Calculated properties

We ran r2SCAN meta-GGA on orthorhombic ScZr2Cu4Si4 in Immm and found that its Si 3p PDOS per atom integrated over occupied states is 3.3 and its Si 3p-band center vs. EF (occupied states) is -3.86 eV.

We ran r2SCAN meta-GGA on tetragonal Y2Co2Zn in P4/mbm and found that its Y 4d PDOS per atom integrated over occupied states is 2.3, its Y 4d-band center vs. EF (occupied states) is -2.07 eV, its Co 3d PDOS per atom integrated over occupied states is 7.9, its Co 3d-band center vs. EF (occupied states) is -2.06 eV, its Zn 3d PDOS per atom integrated over occupied states is 9.9 and its Zn 3d-band center vs. EF (occupied states) is -7.13 eV.

When triclinic C6H16Cl2P2Sn in P-1 is calculated with r2SCAN+rVV10, the Sn 5s PDOS per atom integrated over occupied states is 1.8, the barycentre of the filled part of the Sn 5s band referenced to the valence band edge Ev is -4.40 eV, the Sn 5p PDOS per atom integrated over occupied states is 1.8, the C 2p PDOS per atom integrated over occupied states is 3.5, the P 3p PDOS per atom integrated over occupied states is 2.9 and the H 1s PDOS per atom integrated over occupied states is 0.6.

We ran r2SCAN+rVV10 on monoclinic C14H22O4 in P2_1 and found that its C 2p PDOS per atom integrated over occupied states is 2.8, its barycentre of the filled part of the C 2p band referenced to the valence band edge Ev is -4.31 eV, its H 1s PDOS per atom integrated over occupied states is 0.7, its barycentre of the filled part of the H 1s band referenced to the valence band edge Ev is -4.50 eV, its O 2p PDOS per atom integrated over occupied states is 4.4 and its barycentre of the filled part of the O 2p band referenced to the valence band edge Ev is -3.00 eV.

When RbKSiTe2Se in C2/m is calculated with r2SCAN+rVV10, the Rb 4p PDOS per atom integrated over occupied states is 6.0, the barycentre of the filled part of the Rb 4p band referenced to the valence band edge Ev is -10.97 eV, the K 3p PDOS per atom integrated over occupied states is 6.0, the barycentre of the filled part of the K 3p band referenced to the valence band edge Ev is -13.73 eV, the Si 3p PDOS per atom integrated over occupied states is 2.4 and the Te 5s PDOS per atom integrated over occupied states is 1.8.

When orthorhombic Nb4Ge2C in Pbam is calculated with r2SCAN meta-GGA, the Nb 4d PDOS per atom integrated over occupied states is 4.2, the Nb 4d-band center vs. EF (occupied states) is -2.54 eV, the Ge 4s PDOS per atom integrated over occupied states is 1.3, the Ge 4s-band center vs. EF (occupied states) is -9.13 eV, the Ge 4p PDOS per atom integrated over occupied states is 2.8 and the Ge 4p-band center vs. EF (occupied states) is -3.17 eV.

When CsRbAs2S4 in C2 is calculated with r2SCAN+rVV10, the As 4p PDOS per atom integrated over occupied states is 2.7, the S 3p PDOS per atom integrated over occupied states is 4.7 and the barycentre of the filled part of the S 3p band referenced to the valence band edge Ev is -2.03 eV.

We ran r2SCAN meta-GGA on La2Ir5P3 in Ibam and found that its P 3p PDOS per atom integrated over occupied states is 3.4 and its P 3p-band center vs. EF (occupied states) is -5.33 eV.